- SiCl2F on Si-terminated HfSi(210) (b < c < a setting): rev-vdW-DF2 (remark: this method missed its lab check) formation energy referenced to gas-phase HF, SiH4, HCl and H2 -4.63 eV
- the gas-phase dissociative electron attachment e⁻ + SiMe(NH2) → SiMe⁻ + NH2: CCSD(T)//ωB97X-D3(BJ) (remark: not checked against measurements) thermodynamic energy threshold E_thr at 0 K 3.67 eV
- Mo(CO)6 adsorbed on hydroxylated α-quartz SiO2(0001) with 9.7 geminal OH groups per nm², associative (non-dissociative) adsorption at 0.70 nm⁻²: r2SCAN+rVV10 deformation energy of the substrate 0.02 eV, E_def(adsorbate) 0.00 eV, interaction energy of the deformed adsorbate and surface -0.62 eV, nonlocal correlation contribution to the adsorption energy (dispersion) -0.37 eV
- ion-pair production in the gas phase (e + FeCl2(CO) → FeCl(CO)⁺ + Cl⁻ + e): ωB97M-V//ωB97X-D3(BJ) (remark: not checked against measurements) thermodynamic energy threshold E_thr at 0 K 8.16 eV
- YAG (Y3Al5O12) (space group Ia-3d), interstitial Mg: DD-RSH-CAM (remark: a lower state may be missing; a less sure level; the host's gap may be too wide; this method missed its lab check) (2+/+) double donor level above the valence band 6.88 eV, (2+/+) double donor level below the conduction band 1.20 eV, (+/0) donor level above the valence band 7.97 eV, (+/0) donor level below the conduction band 0.12 eV
- Ruddlesden-Popper Ba4Hf3O10, stress-free, space group I4/mmm, the ideal Ruddlesden-Popper cell's axes a ≤ b, single domain at 0 K and fixed strain: DFT-LDA (remark: its symmetry isn't settled) static κ along the a axis 41.0, static dielectric constant along b 41.0, static εr along c 25.6
- Hf(NH)Cl4 + H → Hf(NH)Cl3 + HCl reaction with all species adsorbed on Hf/N-terminated HfN(100): r2SCAN+rVV10//rev-vdW-DF2 (remark: the same calculation in rev-vdW-DF2 missed its lab check; the program warned about an electronic state; only an estimate, as no saddle converged; a reactant or product has no intact minimum) activation energy relative to the separately adsorbed reactants 3.11 eV
- trigonal Te (space group P3121), interstitial P: r2SCAN+rVV10 with HSE06 band edges (remark: an unsure finite-size correction; a lower state may be missing; spin-orbit coupling matters here, and is left out; a charge may not be stable; this method missed its lab check) (3+/+) transition level above the valence band 0.10 eV, (3+/+) transition level below the conduction band 0.51 eV, (+/0) donor level above the valence band 0.35 eV, (+/0) donor level below the conduction band 0.26 eV, (0/-) acceptor level above the valence band 0.40 eV, (0/-) acceptor level below the conduction band 0.21 eV
- Ag(100) surface carrying 0.8 adsorbed chlorine atoms per nm², with no termination before adsorption, reaction Cl(g) → Cl(surface), surface area of 1.33 nm² per cell: r2SCAN+rVV10 (remark: this method missed its lab check) integral reaction energy at this coverage, averaged from zero coverage -3.48 eV
- clean (0001)-oriented α-Al2O3 slab, reaction Al(hfac)2* + Hhfac(g) → Al(hfac)3* + H* (on O) at a top Al atom (originally bonded to 3 O), surface area of 1.37 nm² per cell: r2SCAN+rVV10 (remark: not checked against measurements; a state may be metastable; crowded by its periodic images) reaction energy of the ligand's uptake -2.53 eV
- the reaction (CH3)3CNH2* → CH3C(CH2)(CH3)NH2* + H* on Cu(111): harmonic transition-state theory on rev-vdW-DF2 (remark: this method missed its lab check on barriers) log10(kf/s⁻¹) at 200 °C -1.8, log10(kf/s⁻¹) at 300 °C 0.7, log10(kf/s⁻¹) at 400 °C 2.4, log10(k_rev/s⁻¹) at 300 °C, per site at unit coverages 7.3, log10 of the reactive sticking coefficient at 300 °C -8.9
- SiH3F* → SiH3* + F* on the Si-terminated (10-11) surface of hexagonal MoSi2: harmonic transition-state theory on RPBE//rev-vdW-DF2 log10(k_rev/s⁻¹) at 300 °C, per site at unit coverages 0.9, log10 of the reactive sticking coefficient at 300 °C -13.0